Simulation summary

[r²SCAN] amorphous InGaZnO4 of low density (4.75 g/cm³), Zn atom (bonded to 4 O; 3.02 Å from the defect) at interstitial H (charge -1; as a hydroxyl; nearest metals Ga at 2.3 Å, Zn at 2.5 Å, Ga at 2.7 Å, Ga at 2.8 Å and Zn at 3.0 Å) (remark: such values missed their lab check; a learned potential made the glass; it may ionize in a larger cell; metals trap two of the electrons, and in HSE06 such forms are almost never as stable as charge +1; includes a lasting rearrangement of the glass): ⁶⁷Zn quadrupolar coupling constant C_Q = -28.1 MHz, quadrupolar asymmetry parameter ηQ = 0.35
[RPBE//r²SCAN+rVV10] α-cristobalite SiO2(101) with 4.9 single silanols per nm², reaction O-AlEt2* + H → O-AlEt(CH2CH2)* + H2 (hydrogen abstraction by a radical; following O-H* + AlEt3 → O-AlEt2* + C2H6; the grafted Al is bonded to one O and one OH of the surface), 1.63 nm² cell (remark: not checked against measurements): reaction energy from separated reactants to separated products = -0.38 eV, ΔE_rxn from separated reactants to products still adsorbed on the surface = -0.38 eV, energy of desorption of the volatile reaction product = 0.00 eV